Calculations on monoclinic VMnSe3 in P21/m, monoclinic with HISS yield a calculated bandgap energy of 0.00 eV.
With r2SCAN, we obtain for Mg2AgAuO4 in Cmmm a calculated bandgap energy of 0.00 eV.
Calculations on orthorhombic Cu9NiPt2 in Cmmm, orthorhombic with WC yield a N(E) within ~0.4 eV of EF of 0.581 states/eV per atom.
With PET-OMat-S (machine-learned potential), we obtain for hexagonal ordered Mn2Ga0.5Al0.5N in P-6m2, hexagonal a minimum optical phonon frequency ω_min at the Γ point (imaginary modes negative) of 77.72 cm⁻¹.
Calculations on ZrNb2MoB4 in R-3m with PBEsol yield a formation energy per atom of -0.53 eV/atom.
Calculations on orthorhombic CoMn4Ge in Cmmm, orthorhombic with HSE06 (remark: doubtful) yield an average volume per atom of 15.7 Å³/atom.
Calculations on orthorhombic Ag4NiMgSi2S8 in Amm2, orthorhombic with PET-OMat-S (machine-learned potential) yield a formation energy per atom of -0.47 eV/atom.
Calculations on monoclinic Al5PtCo2Cu2 in C2/m, monoclinic with PBEsol yield an average distance from the Cu site to its 14 nearest neighbors of 2.706 Å.
With PET-OMat-S (machine-learned potential), we obtain for tetragonal ordered LaNiSn0.5Si0.5P in P4mm, tetragonal a c44 of 30.13 GPa, a Hill-averaged Poisson ratio of 0.289, a longitudinal sound speed in the polycrystalline material of 4.650 km s⁻¹, a polycrystalline transverse sound velocity of 2.534 km s⁻¹ and a ΘD (elastic) of 306.2 K.
Calculations on orthorhombic Al6TiNi3Pt2 in Amm2, orthorhombic (+0.75% uniaxial strain along [100]) with r2SCAN yield an average volume per atom of 13.4 Å³/atom.
With PBEsol+SOC, we obtain for tetragonal Ga4Ni5Mn in P4/mmm, tetragonal (at 20 GPa) a net spin moment of 0.40 μB per atom.
With MACE-MPA-0 (machine-learned potential), we obtain for rhombohedral Au2Ti2C in R-3m, rhombohedral a c44 of 38.25 GPa, a Hill-averaged Poisson ratio of 0.348, a longitudinal sound speed in the polycrystalline material of 3.973 km s⁻¹, a polycrystalline transverse sound velocity of 1.919 km s⁻¹ and a ΘD (elastic) of 260.4 K.
With LDA, we obtain for WTeO6 in P-3 an average electron effective mass of 0.52 m_0.
With r²SCAN+D3(BJ), we obtain for monoclinic C2H4P4 in Cc, monoclinic an average volume per atom of 16.2 Å³/atom.
With SevenNet-l3i5 (machine-learned potential), we obtain for CoNi3Si8 in Cmmm (+0.75% biaxial strain in the (010) plane) an average volume per atom of 13.2 Å³/atom.
With r2SCAN, we obtain for cubic Ni7LaO12 in Im-3, cubic a formation energy per atom of -1.42 eV/atom.